Calculated properties

crystal & case & theory & remark & result \\
\hline
Cu(111) slab with a NH₂ adsorbate layer & cell cross-section 0.9 nm^2 & r2SCAN+rVV10//rev-vdW-DF2 & lies above a mixture of thinner and denser layers in rev-vdW-DF2 & mean formation energy per adsorbate (10.0 per nm², against NH3(g) and H2(g)) 0.08 eV \\
the reactant complex of the gas-phase reaction Mo(CO)5 + HOSiH2OSiH2OH → MoH(OSiH2OSiH2OH)(CO)5 & singlet; second reactant: a molecular model of a pair of neighbouring silanols; surface modeled: silica & ωB97M-V//ωB97X-D3(BJ) & not checked against measurements & enthalpy at 298 K relative to the separated reactants -91.5 kJ/mol \\
gas-phase dissociative ionization e⁻ + Rh(Me-amd)(CO)2 → Rh(CO)2⁺ + Me-amd + 2 e⁻ & Me-amd: N,N'-dimethylacetamidinato & ωB97M-V//ωB97X-D3(BJ) & not checked against measurements; a ground state's spin is unsure & thermochemical threshold energy at 0 K 11.45 eV \\
non-crystalline Al₂O₃ with 7.2 surface OH groups per square nanometer & reaction O-[C3H9Si]* + Mo(NtBu)2(NMe2)2 → O-Mo(NtBu)2(NMe2)* + [C3H9Si]NMe2 (Mo(NtBu)2(NMe2)2 = bis(tert-butylimido)bis(dimethylamido)molybdenum) at a full inhibitor layer of (dimethylamino)trimethylsilane (bound by SiMe3(NMe2) + H* → SiC3H9* + C2H7N; 2.7 per nm²), simulation cell cross-section 1.11 nm² & ωB97M-V//r2SCAN+rVV10 & not checked against measurements; one patch of a glass that a learned potential made; the slab has a lower form & transition-state energy (relative to the separated reactants) 1.06 eV; reaction energy (from the separated reactants to the adsorbed products) 0.09 eV; reaction energy (from the separated reactants to the separated products) 0.71 eV \\